{"formula": "non-crystalline HfO2 with 6.7 surface OH groups per square nanometer", "case": "reaction O-H* + Hf(OiPr)4 → O-Hf(OiPr)3* + iPrOH (Hf(OiPr)4 = tetraisopropoxohafnium) at a full inhibitor layer of bis(dimethylamino)dimethylsilane (bound by SiMe2(NMe2)2 + H* → SiC4H12N* + C2H7N; 1.7 per nm²), 1.19 nm² cell, gas at 10 Pa", "xc": "transition-state theory on HSE06-D3(BJ)//r²SCAN+rVV10", "remark": "not checked against measurements; a surface atom is drawn up, over an unknown barrier; crowded by its periodic images; from a constrained structure, not a true saddle; one patch of a glass that a learned potential made; the top may be a constrained point on the way into the layer; with estimated vibrations", "Arrhenius activation energy for reaction from the adsorbed state (250 °C) [eV]": 1.36, "log10 of the rate constant from the adsorbed state in s⁻¹ at 250 °C": -1.8}